Simulation summary

a pair of neutral Mg and La atoms in vacuum (lowest electronic state found, positive if the La end is positive) was studied in scalar-relativistic r2SCAN, where its dipole moment (0.25 Å apart) equals -1.01 D, its dipole moment (0.3 Å apart) equals -1.47 D, its dipole moment (0.35 Å apart) equals -2.22 D, its dipole moment (0.4 Å apart) equals -3.17 D, its dipole moment (0.45 Å apart) equals -1.33 D and its dipole moment (0.5 Å apart) equals -0.40 D.
Within PBE0-D3(BJ), gaseous CrO2I2 is found to have a dipole moment of 1.58 D, a HOMO energy of -8.12 eV, a calculated HOMO-LUMO gap of 3.33 eV, a zero-point energy of 23.5 kJ/mol, a standard entropy at 298 K of 364 J/(mol K) and a harmonic wavenumber of the strongest infrared band of 1123 cm-1.
Within ωB97X-D3(BJ), gaseous Cu(CH3CH(CH3)NC(CH2)NCH(CH3)CH3) is found to have a dipole moment of 0.56 D.
a pair of neutral C and Ti atoms in vacuum (lowest electronic state found, positive if the Ti end is positive) was studied in scalar-relativistic r2SCAN, where its dipole moment (0.1 Å apart) equals 2.15 D, its dipole moment (0.125 Å apart) equals 3.92 D, its dipole moment (0.15 Å apart) equals 3.81 D, its dipole moment (0.2 Å apart) equals 3.45 D, its dipole moment (0.25 Å apart) equals 3.00 D and its dipole moment (0.3 Å apart) equals 2.47 D.
Within ωB97M-V without VV10//ωB97X-D3(BJ), gaseous AlMe2(vinyl) (name: dimethyl(vinyl)aluminium) is found to have a dipole moment of 0.04 D.
gaseous SiF2Br (name: bromodifluorosilyl radical) was studied in ωB97M-V without VV10//ωB97X-D3(BJ), where its dipole moment equals 1.07 D.
Within PBE0-D3(BJ), gaseous As(NMe2)3 is found to have a dipole moment of 0.53 D, a HOMO energy of -5.78 eV, a calculated HOMO-LUMO gap of 5.54 eV, a zero-point energy of 648.7 kJ/mol, a standard entropy at 298 K of 493 J/(mol K) and a harmonic wavenumber of the strongest infrared band of 972 cm-1.
gaseous Si(CH3)(OSiH3)2(OSi(CH3)3) was studied in ωB97X-D3(BJ), where its dipole moment equals 1.05 D.
a pair of neutral Br and Sb atoms in vacuum (lowest electronic state found, positive if the Sb end is positive) was studied in scalar-relativistic r2SCAN, where its dipole moment (0.7 Å apart) equals -3.30 D, its dipole moment (0.8 Å apart) equals -2.82 D, its dipole moment (0.9 Å apart) equals -2.42 D, its dipole moment (1 Å apart) equals -2.32 D, its dipole moment (1.1 Å apart) equals -2.40 D and its dipole moment (1.2 Å apart) equals -2.52 D.
Within PBE0-D3(BJ), gaseous BMe3(OH2) is found to have a dipole moment of 3.17 D, a HOMO energy of -7.78 eV, a calculated HOMO-LUMO gap of 7.02 eV, a zero-point energy of 366.4 kJ/mol, a standard entropy at 298 K of 365 J/(mol K) and a harmonic wavenumber of the strongest infrared band of 579 cm-1.
Within ωB97X-D3(BJ), gaseous Mo(N(CH3)2)F5 is found to have a dipole moment of 6.36 D.
gaseous NiClBr (name: bromochloronickel) was studied in ωB97M-V without VV10//ωB97X-D3(BJ), where its dipole moment equals 0.29 D.
gaseous Tm(C2H12B2N)3(thf) (C2H12B2N has SMILES [BH3-][N+]([BH3-])(C)C) (from the crystal with space group P21/c, 4 formula units per primitive cell) was studied in rev-vdW-DF2, where its dipole moment equals 5.32 D, its mean Tm-O bond length equals 2.371 Å and its mean Tm-B bond length equals 2.785 Å.
Within PBE0-D3(BJ), gaseous Ag(hfac)(N2) (hfac: hexafluoroacetylacetonato) is found to have a dipole moment of 5.44 D, a HOMO energy of -7.35 eV, a calculated HOMO-LUMO gap of 5.05 eV, a zero-point energy of 193.2 kJ/mol, a standard entropy at 298 K of 555 J/(mol K) and a harmonic wavenumber of the strongest infrared band of 1189 cm-1.
Within scalar-relativistic r2SCAN, a pair of neutral K and Y atoms in vacuum (lowest electronic state found, positive if the Y end is positive) is found to have a dipole moment (0.25 Å apart) of 3.43 D, a dipole moment (0.3 Å apart) of 2.67 D, a dipole moment (0.35 Å apart) of 0.00 D, a dipole moment (0.4 Å apart) of 0.30 D, a dipole moment (0.45 Å apart) of 0.18 D and a dipole moment (0.5 Å apart) of 0.18 D.
gaseous Pd(dmamp)2 (dmamp: 1-dimethylamino-2-methyl-2-propoxo) was studied in PBE0-D3(BJ), where its dipole moment equals 0.34 D, its HOMO energy equals -5.26 eV, its calculated HOMO-LUMO gap equals 4.89 eV, its zero-point energy equals 1056.3 kJ/mol, its standard entropy at 298 K equals 592 J/(mol K) and its harmonic wavenumber of the strongest infrared band equals 3014 cm-1.
Within scalar-relativistic r2SCAN, an isolated pair of neutral He and Ti atoms (lowest electronic state found, positive if the Ti end is positive) is found to have a dipole moment (0.6 Å apart) of 2.34 D, a dipole moment (0.7 Å apart) of 2.51 D, a dipole moment (0.8 Å apart) of 2.30 D, a dipole moment (0.9 Å apart) of 1.83 D, a dipole moment (1 Å apart) of 1.21 D and a dipole moment (1.1 Å apart) of 0.85 D.
Within ωB97M-V without VV10//ωB97X-D3(BJ), gaseous IrCp(PMe3) (name: (cyclopentadienyl)(trimethylphosphine)iridium) is found to have a dipole moment of 2.66 D.
gaseous ZrCp(OiPr)3 was studied in PBE0-D3(BJ), where its dipole moment equals 0.77 D, its HOMO energy equals -6.86 eV, its calculated HOMO-LUMO gap equals 6.60 eV, its zero-point energy equals 991.5 kJ/mol, its standard entropy at 298 K equals 684 J/(mol K) and its harmonic wavenumber of the strongest infrared band equals 1201 cm-1.
an isolated pair of neutral P and Cd atoms (lowest electronic state found, positive if the Cd end is positive) was studied in scalar-relativistic r2SCAN, where its dipole moment (0.6 Å apart) equals 1.20 D, its dipole moment (0.7 Å apart) equals 0.64 D, its dipole moment (0.8 Å apart) equals 1.64 D, its dipole moment (0.9 Å apart) equals 1.48 D, its dipole moment (1 Å apart) equals 0.03 D and its dipole moment (1.1 Å apart) equals 0.44 D.
Within scalar-relativistic r2SCAN, an isolated pair of neutral Mg and Al atoms (lowest electronic state found, positive if the Al end is positive) is found to have a dipole moment (0.8 Å apart) of -0.55 D, a dipole moment (0.9 Å apart) of -0.61 D, a dipole moment (1 Å apart) of -0.67 D, a dipole moment (1.1 Å apart) of -0.74 D, a dipole moment (1.2 Å apart) of -0.81 D and a dipole moment (1.3 Å apart) of -0.89 D.
gaseous TiCp2Et2 was studied in PBE0-D3(BJ), where its dipole moment equals 1.28 D, its HOMO energy equals -6.40 eV, its calculated HOMO-LUMO gap equals 4.94 eV, its zero-point energy equals 788.2 kJ/mol, its standard entropy at 298 K equals 510 J/(mol K) and its harmonic wavenumber of the strongest infrared band equals 835 cm-1.
gaseous HfCp(NH2)3 (name: triamido(cyclopentadienyl)hafnium) was studied in ωB97M-V without VV10//ωB97X-D3(BJ), where its dipole moment equals 0.35 D.
Within scalar-relativistic r2SCAN, a pair of neutral Br and Cd atoms in vacuum (lowest electronic state found, positive if the Cd end is positive) is found to have a dipole moment (2.2 Å apart) of 1.91 D and a dipole moment (2.4 Å apart) of 2.79 D.
gaseous Cr(mmp)3 (mmp: 1-methoxy-2-methyl-2-propoxo) was studied in PBE0-D3(BJ), where its dipole moment equals 2.94 D, its HOMO energy equals -5.17 eV, its calculated HOMO-LUMO gap equals 4.84 eV, its zero-point energy equals 1262.9 kJ/mol, its standard entropy at 298 K equals 726 J/(mol K) and its harmonic wavenumber of the strongest infrared band equals 999 cm-1.
Within scalar-relativistic r2SCAN, an isolated pair of neutral Fe and Cd atoms (lowest electronic state found, positive if the Cd end is positive) is found to have a dipole moment (2.2 Å apart) of -0.26 D, a dipole moment (2.4 Å apart) of -0.16 D and a dipole moment (2.6 Å apart) of 0.50 D.
Within ωB97M-V without VV10//ωB97X-D3(BJ), gaseous ZnMe(NSi2H6) (name: (disilylamido)(methyl)zinc) is found to have a dipole moment of 1.69 D.
gaseous BMe3(thf) (thf: tetrahydrofuran) was studied in PBE0-D3(BJ), where its dipole moment equals 4.73 D, its HOMO energy equals -7.28 eV, its calculated HOMO-LUMO gap equals 6.90 eV, its zero-point energy equals 615.7 kJ/mol, its standard entropy at 298 K equals 432 J/(mol K) and its harmonic wavenumber of the strongest infrared band equals 3086 cm-1.
Within scalar-relativistic r2SCAN, a pair of neutral Si and Nb atoms in vacuum (lowest electronic state found, positive if the Nb end is positive) is found to have a dipole moment (0.5 Å apart) of 4.47 D, a dipole moment (0.6 Å apart) of 5.37 D, a dipole moment (0.7 Å apart) of 4.71 D, a dipole moment (0.8 Å apart) of 3.27 D, a dipole moment (0.9 Å apart) of 2.34 D and a dipole moment (1 Å apart) of 2.05 D.
gaseous Y(iPr-fmd)2 (name: bis(N,N'-diisopropylformamidinato)yttrium) was studied in ωB97M-V without VV10//ωB97X-D3(BJ), where its dipole moment equals 2.31 D.
gaseous Al2(C8H5F3NO)2(OtBu)4 (C8H5F3NO has SMILES [O-]C(=Cc1ccccn1)C(F)(F)F) (from the crystal with space group P21/c, 4 formula units per primitive cell) was studied in rev-vdW-DF2, where its dipole moment equals 5.63 D, its mean Al-O bond length equals 1.833 Å and its mean Al-N bond length equals 2.089 Å.
gaseous TiCl3(SH) was studied in PBE0-D3(BJ), where its dipole moment equals 0.84 D, its HOMO energy equals -8.32 eV, its calculated HOMO-LUMO gap equals 4.73 eV, its zero-point energy equals 34.6 kJ/mol, its standard entropy at 298 K equals 387 J/(mol K) and its harmonic wavenumber of the strongest infrared band equals 498 cm-1.